DFT results

At the PET-OMat-S (machine-learned potential) level, Co3AgCu3 (space group Imm2) shows a volume of 12.3 Å³ per atom.